1. SiH$_3$CH$_3$* dissociation to SiH$_2$CH$_3$* + H* on the Ni/Si termination of NiSi(111), Cp-precovered at 1.9 nm⁻², surface cell area 1.54 nm²: r2SCAN+rVV10//rev-vdW-DF2 (remark: the same calculation in rev-vdW-DF2 missed its lab check on clean surfaces' barriers; any barrier to entering the layer is left out) energy of the transition state relative to the gas-phase reactant -0.24 eV
2. the reaction CH3CH2I* → C2H5* + I* on Ru(0001) precovered with 1.3 dmpd per nm², 1.59 nm² cell, dmpd: 2,4-dimethylpentadienyl: r2SCAN+rVV10//rev-vdW-DF2 (remark: the same calculation in rev-vdW-DF2 missed its lab check on clean surfaces' barriers; any barrier to entering the layer is left out; further bonds break past the saddle) energy of the transition state relative to the gas-phase reactant -1.24 eV
3. the reaction Ru(acac)2(CO)2* → Ru(acac)2(CO)* + CO* on Al-terminated RuAl(100) precovered with 11.2 H per nm², 1.61 nm² cell, acac: acetylacetonate: rev-vdW-DF2 (remark: this method missed its lab check on clean surfaces' barriers; any barrier to entering the layer is left out) energy of the transition state relative to the gas-phase reactant -4.14 eV
4. the reaction chd* → cyclo[CH2CHCHCHCHCH]* + H* on Rh(111) precovered with 3.0 PF3 per nm², 1.01 nm² cell, chd: 1,3-cyclohexadiene: optB88-vdW//rev-vdW-DF2 (remark: the same calculation in rev-vdW-DF2 missed its lab check on clean surfaces' barriers; any barrier to entering the layer is left out; the saddle is mainly another motion than the bond's breaking) energy of the transition state relative to the gas-phase reactant -1.87 eV
5. dissociation step *IrCl(CO)$_3$ → *IrCl(CO)$_2$ + *CO on Zn/Ir(111) with 15.5 Zn atoms per nm² already on the surface, surface cell area 1.03 nm²: r2SCAN+rVV10//rev-vdW-DF2 (remark: the same calculation in rev-vdW-DF2 missed its lab check on clean surfaces' barriers; the barrier may be too high, as the path starts above the reactants' lowest state; the path may rise further; only an estimate, as no saddle converged; further bonds break past the saddle) energy of the transition state relative to the gas-phase reactant -0.21 eV
6. surface reaction MoF$_5$_ads → MoF$_4$_ads + F_ads on Mo(110) with 10.7 × 10¹⁴ cm⁻² of preadsorbed H, surface cell area 1.12 nm²: rev-vdW-DF2 (remark: this method missed its lab check on clean surfaces' barriers) energy of the transition state relative to the gas-phase reactant -2.99 eV, energy of the transition state less that on the clean surface, both relative to the gas 0.92 eV
7. reaction Cu(Me-amd)* → Cu(CH3NC(CH3)NCH2)* + H* on Al-terminated θ-CuAl2(001) precovered with 6.2 C2H5 per nm², 1.46 nm² cell, Me-amd: N,N'-dimethylacetamidinate: r2SCAN+rVV10//rev-vdW-DF2 (remark: the same calculation in rev-vdW-DF2 missed its lab check on clean surfaces' barriers; the layer has a lower arrangement that the search missed; the surface itself rearranges; the layer rearranges into a higher form than its reference, and a lower one may exist) energy of the transition state relative to the gas-phase reactant -1.71 eV, energy of the transition state less that on the clean surface, both relative to the gas 2.56 eV
8. O loss from MoO$_2$Cl$_2$* to give MoOCl$_2$* and O* on the Si-terminated (110) facet of Mo$_3$Si already carrying 14.8 H adatoms per nm², surface cell area 1.35 nm²: r2SCAN+rVV10//rev-vdW-DF2 (remark: the same calculation in rev-vdW-DF2 missed its lab check on clean surfaces' barriers; the layer rearranges into a higher form than its reference, and a lower one may exist; a lower path, on which other bonds change too, may exist) energy of the transition state relative to the gas-phase reactant -1.96 eV, energy of the transition state less that on the clean surface, both relative to the gas 0.51 eV